| formula | space group | system | functional | result |
|---|---|---|---|---|
| As2 Ga1 In2 P1 | No. 119 | (100) facet, 6.3 Å film | GGA-PBE | E_vac − E_CBM 4.49 eV |
| manganese bismuth | No. 194 | (10-10) facet, 7.5 Å film | GGA-PBE | surface energy 0.63 J/m^2 |